Calculated properties

DFT-PBEsol predicts that LaO4Ta [#115] has a calculated VBM–CBM gap of 1.9 eV.